Simulation summary

| Formula | System | Theory | Remark | Result |
|---|---|---|---|---|
| MnP-type NiSi(010) with 7 C/nm² at its interface with another MnP-type NiSi(010) | stacking from bottom to top, close-packed rows parallel | GGA-PBEsol | the same calculation in r2SCAN missed its lab check; an idealized interface; a lower structure may exist | separation energy per unit area at the weakest plane 2.68 J/m^2 |
| gas-phase reaction Hf(CH3O)3Cp + cyclo[OSiH2OSiH2OSiH2] → Hf(OSiH2OSiH2OSiH2OCH3)(CH3O)2Cp | second reactant: a molecular model of a siloxane ring of three Si; surface modeled: silica | ωB97X-D3(BJ) | - | Hf–O interatomic distance for the bond that reacts in the first reactant 1.94 Å; Mayer bond index for the Hf-O bond that reacts in the first reactant 1.02; net charge on the Hf atom in reactant 1 by Hirshfeld partitioning 0.73 e; r(Si-O) for the reacting bond of reactant 2 1.64 Å; Mayer bond order of the reacting Si-O bond in the second reactant 1.11; Hirshfeld atomic charge of Si at the reaction center in reactant 2 0.51 e |
| gaseous AlMe3 | name: trimethylaluminium (TMA) | binary-encounter-Bethe (BEB) theory on Hartree-Fock orbitals with an ωB97M-V threshold | not checked against measurements | total EI cross section (70 eV) 12.5 Å²; total EI cross section (100 eV) 11.9 Å²; total EI cross section (200 eV) 9.15 Å²; total EI cross section (500 eV) 5.22 Å²; total EI cross section (1000 eV) 3.12 Å² |
| reaction Ni(acac)2* + H* → Ni(acac)* + Hacac* on Al/Ni-terminated NiAl(110) | Hacac: acetylacetone (enol), acac: acetylacetonate | RPBE//rev-vdW-DF2 | this method puts whole depositions too far uphill | ΔE_rxn (species adsorbed separately) 0.54 eV |